Computed values

When Ta$_{4}$Al$_{3}$ in P6/mmm, hexagonal is calculated with r2SCAN, from the optical spectrum, the intraband plasma energy ħω_p is 4.22 eV.

When BiZnVO5 in P21/c is calculated with HSE06, the calculated smallest direct gap is 4.31 eV.

We ran DD-r2SCANH with spin-orbit coupling on Cd(H2PO2)2 in C2/c and found that its calculated VBM–CBM gap is 8.52 eV.

We ran r2SCAN on Mg$_{4}$TeSe$_{2}$S in P$\bar{4}$m2, tetragonal and found that its lattice thermal conductivity along the a axis at 300 K from the Boltzmann transport equation with r2SCAN is 12.36 W/(m K), its r2SCAN lattice thermal conductivity κ$_{L}$ in the b direction at 300 K from the phonon Boltzmann equation is 12.36 W/(m K), its lattice thermal conductivity along the c axis at 300 K (BTE, r2SCAN) is 6.86 W/(m K), its phonon mean free path at which the normalized cumulative κ$_{L}$ reaches 0.5 (BTE with r2SCAN, T = 300 K) is 59.2 nm, its κ$_{L}$ (avg., isotopically pure, 300 K, r2SCAN-BTE) is 11.14 W/(m K) and its Γ$_{4ph}$/Γ$_{total}$ of heat-carrying phonons at 300 K (r2SCAN, BTE) is 12.0 %.